{"formula": "Nb2SiTe4", "sg": "P2/m", "xc": "r²SCAN+rVV10", "bulk modulus B0 [GPa]": 40}
{"formula": "BaSr3Zn2", "sg": "P4mm", "xc": "DFT (r2SCAN)", "bulk modulus B0 [GPa]": 18}
{"formula": "Ti3Zn2", "sg": "I4/mmm", "xc": "DFT (r2SCAN)", "bulk modulus B0 [GPa]": 111}
{"formula": "HfTiAsP", "sg": "P-3m1", "xc": "DFT (r2SCAN)", "bulk modulus B0 [GPa]": 139}
{"formula": "W3NiRh4", "sg": "I4/mmm", "xc": "DFT (r2SCAN)", "bulk modulus B0 [GPa]": 303}
{"formula": "Sc4NTe3", "sg": "Cmmm", "xc": "DFT (r2SCAN)", "bulk modulus B0 [GPa]": 78}
{"formula": "ScNb2C2", "sg": "C2/c", "xc": "DFT (r2SCAN)", "bulk modulus B0 [GPa]": 187}
{"formula": "Se (selenium)", "sg": "P3221", "measured": "Se (phase not stated): bulk modulus 9.1 GPa (298 K, isothermal)", "xc": "r²SCAN+rVV10", "bulk modulus B0 [GPa]": 17}
{"formula": "NdCrGe3", "sg": "P63/mmc", "xc": "DFT (r2SCAN)", "bulk modulus B0 [GPa]": 82}
{"formula": "KAu(IO3)4", "sg": "C2", "xc": "DFT (r2SCAN)", "bulk modulus B0 [GPa]": 22}
{"formula": "Sc4CuAl", "sg": "Cm", "xc": "DFT (r2SCAN)", "bulk modulus B0 [GPa]": 70}
{"formula": "ThTaN3", "sg": "Pm-3m", "xc": "DFT (r2SCAN)", "bulk modulus B0 [GPa]": 259}